HSE06 predicts that O vacancy with added N near the amorphous SiO2/amorphous InGaZnO4 interface (2.2 Å from interface 2 on the amorphous InGaZnO4 side) (remark: one site in one model; the defect moves or rebonds away from this site; an unsure charge correction; a lower structure may be missing; the passivant doesn't stay bonded at the defect; includes a wider rearrangement of the stack; not checked against measurements) has a passivation reaction energy (negative if exothermic) exchanging atoms with N2 molecules (Fermi level at mid-gap of amorphous InGaZnO4) of 0.77 eV and a passivation reaction energy (negative if exothermic) from NH3, releasing 3/2 H2 (Fermi level at mid-gap of amorphous InGaZnO4) of 1.88 eV.

r2SCAN on r2SCAN+rVV10 geometries predicts that intact adsorbed TiI4 on bare Ir(111) (coverage 0.98 per nm²) (remark: partly dissociated, with a bond stretched by over 18%; at best metastable, as a reacted form is lower) has a work function with the adsorbate of 4.31 eV.

DD-RSH-CAM gives Na on Si's site in Si2CN4 (space group Aea2) a distance from the Na atom to its nearest neighbour, N (charge +3) of 2.45 Å, a displacement of the Na atom from the lattice site (charge +3) of 3.18 Å, a distance from the Na atom to its nearest neighbour, N (charge 0) of 2.36 Å, a displacement of the Na atom from the lattice site (charge 0) of 1.86 Å, a distance from the Na atom to its nearest neighbour, N (charge -1) of 2.27 Å and a displacement of the Na atom from the lattice site (charge -1) of 0.94 Å.

r2SCAN+rVV10 gives a top Hf atom (originally bonded to 6 F) carrying 3 OCH3 (the surface has 3 F fewer) on HfF4(-111) (1.78 nm² cell) a Bader charge of the Hf atom of 2.75 e, a total Bader charge of the ligands of -1.80 e, an outward displacement of the Hf atom of 0.02 Å, a length of the Hf atom's shortest bond to the surface of 2.12 Å and a number of the Hf atom's remaining bonds to the surface of 3.

r2SCAN+rVV10//rev-vdW-DF2 predicts that the reaction RhCp(CO)2* → Rh(cyclo[CCHCHCHCH])(CO)2* + H* on Rh(100) (remark: this method puts whole depositions too far uphill; an adsorbate's ring lies on the surface, and has nearly left its metal) has a reaction energy (each species adsorbed separately) of -0.66 eV.

PBEsol ΔSCF on r2SCAN+rVV10 geometries gives a C atom (in C5H7CuO2; bonded to O and 2 C; one of 2 alike) of the adsorbed product of the step Cu(acac)2 → Cu(acac)* + acac* on Al(111) (clean surface) (coverage 0.91 × 10¹⁴ cm⁻²) (remark: not checked against measurements; the product may have lower forms; a charge-transfer final state, so the main line may lie higher) a core-level C 1s binding-energy shift (relative to C bonded to 4 H in gaseous CH4, after adding the adsorbate-free surface's work function) of -0.72 eV.

RPBE at r2SCAN's lattice predicts that the complex formed by silicon on the hafnium site and aluminum on the hafnium site (Si_Hf–Al_Hf) in ordered Hf0.5Zr0.5O2 (space group Pc, no. 7) (polar orthorhombic phase, Hf and Zr in alternate (001) planes, charge -1, C1 symmetry, local vibrational mode: the 3rd highest of 3) (remark: its lab check passed, but had no case like this) has a harmonic wavenumber of 813 cm-1.

r2SCAN gives a near-interfacial O_i defect in the SiO2-on-4H-SiC(11-20) structure (4H-SiC side of interface 2, 7.4 Å deep, C_1Si_2 in the +2 state, Si_4 in the -2 state) (remark: one site in one model; its depth differs with its charge; the same calculation in HSE06 missed its lab check) an effective correlation energy U (charge -1) of -1.84 eV.